Simulation summary

formula	case	functional	remark	result
Si-site-doped SiGe (F-43m) with 3.7×10²⁰ Ga atoms per cm³ (1.56% of that sublattice)	chemically ordered alloy, periodic neutral impurities, r2SCAN lattice of the undoped host, spin-orbit coupling neglected	LAK on r2SCAN geometries	not checked against measurements	distance of EF below the VB edge (undoped host, equal number of holes, jellium countercharge) 0.187 eV
2H-MoS2 (space group P63/mmc) with Nb replacing 2% of the Mo atoms (3.7×10²⁰ cm⁻³)	bulk layered material, ordered neutral dopants, lattice constants fixed at pristine r2SCAN+rVV10 values, SOC neglected	TASK on r2SCAN+rVV10 geometries	not checked against measurements	distance of EF below the VB edge (undoped host, equal number of holes, jellium countercharge) 0.252 eV
2H-WS2 (space group P63/mmc) with As replacing 1% of the S atoms (3.7×10²⁰ cm⁻³)	bulk layered material, ordered neutral dopants, lattice constants fixed at pristine r2SCAN+rVV10 values, SOC neglected	TASK on r2SCAN+rVV10 geometries	not checked against measurements	VBM position above EF 0.262 eV; εc − εF 1.599 eV
2H-WSe2 (P63/mmc) with V on 2% of the W sites (3.2×10²⁰ cm⁻³)	bulk layered crystal, periodic array of neutral dopants, at the undoped r2SCAN+rVV10 lattice, no spin-orbit coupling	r2SCAN on r2SCAN+rVV10 geometries	not checked against measurements; the sampled k-points may miss some valleys	VBM position above EF 0.169 eV; εc − εF 1.273 eV